Calculated properties

| Compound | Space group | Functional | Bulk modulus [GPa] | lab value |
|---|---|---|---|---|
| calcite-type magnesium carbonate | - | r2SCAN+U | 117 | bulk modulus = 100 GPa |
| Ba(ClO3)2·H2O | C2/c | r2SCAN+rVV10 | 39 | - |
| Pd15P2 | R-3 | r2SCAN+rVV10 | 174 | - |
| Ca3AuN | Pnma | DFT-r2SCAN | 59 | - |
| LiSb2Te4 | R-3m | r2SCAN+rVV10 | 33 | - |
| Pd4SnAs | P21/m | DFT-r2SCAN | 127 | - |
| A15 Nb3Si | Pm-3n | DFT-PBEsol | 193 | - |
| ScCo2Ga3 | Cmcm | r2SCAN+rVV10 | 119 | - |
| MgHg2CdS4 | I-42m | r2SCAN+rVV10 | 62 | - |
| Mn6AlGe | C2/m | r2SCAN+rVV10 | 124 | - |
| LaRh3Ge2 | P6/mmm | r2SCAN+rVV10 | 169 | - |
| FeSiB | Cmcm | DFT-r2SCAN | 165 | - |
| NiPdSi | P-62m | DFT-r2SCAN | 205 | - |
| K2PtTe2 | Immm | r2SCAN+rVV10 | 28 | - |
| RbUO3Br | P21/m | r2SCAN+rVV10 | 31 | - |
| In2TeSe2 | Cc | r2SCAN+rVV10 | 28 | - |
| Ti8H | P-3m1 | DFT-r2SCAN | 119 | - |
| K3Mg2Cl7 | I4/mmm | r2SCAN+rVV10 | 31 | - |
| barium trisulfide | P-421m | DFT-r2SCAN | 38 | - |
| Hf4Bi3Te | P-6m2 | r2SCAN+rVV10 | 91 | - |
| Cs6OBr4 | R-3c | r2SCAN+rVV10 | 14 | - |
| Sr2AuSb | Fm-3m | DFT-r2SCAN | 41 | - |
| Sc5GeTe4 | I4/m | DFT-PBEsol | 70 | - |
| Zr2GeAs3 | P-4m2 | DFT-r2SCAN | 115 | - |
| β-gallium monosulfide | P63/mmc | DFT-r2SCAN | 24 | bulk modulus = 37 GPa |
| Pb3(BO3)2 | C2/m | DFT-r2SCAN | 37 | - |
| LaSb3O9 | P21/m | DFT-r2SCAN | 141 | - |
| titanium diphosphide | Pnma | r2SCAN+rVV10 | 140 | - |
| Tb(SeO3)I | Pnma | r2SCAN+rVV10 | 45 | - |
| Hf3SnO8 | P2 | r2SCAN+rVV10 | 187 | - |
| Gd3AlO6 | Cmc21 | DFT-r2SCAN | 147 | - |
| CaBiVO5 | Pbca | DFT-r2SCAN | 76 | - |